DFT results

compound	symmetry	functional	result
rubidium tantalum fluoride RbTaF<sub>6</sub>	R-3m	HSE06+BSE	binding energy E<sub>b</sub> of the lowest-energy direct exciton 4.271 eV; photon energy of the first optically allowed exciton resonance 4.742 eV; R(589 nm) 4.034 %; index of refraction n for 589 nm light 1.503
magnesium gold fluoride MgAu<sub>2</sub>F<sub>12</sub>	P-4m2	HSE06+BSE	binding energy E<sub>b</sub> of the lowest-energy direct exciton 3.214 eV; photon energy of the first optically allowed exciton resonance 2.420 eV